According to transition-state theory on r2SCAN+rVV10, dicarbonyl(cyclopentadienyl)(ethyl)ruthenium adsorbed on hydroxylated m-ZrO2(-111) slab carrying 4.5 bridging OH per nm² (1.33 nm² cell) (remark: not checked against measurements) has an Arrhenius E_des for intact molecular desorption at 250 °C of 0.84 eV, a log10(A_des / s⁻¹) for molecular desorption at 250 °C of 18.7, a log10 of the first-order rate constant for molecular desorption in s⁻¹ at 150 °C of 8.6, a log10 of the first-order rate constant for molecular desorption in s⁻¹ at 250 °C of 10.6, a log10 of the first-order rate constant for molecular desorption in s⁻¹ at 350 °C of 11.9 and a log10 of the first-order rate constant for molecular desorption in s⁻¹ at 450 °C of 12.8.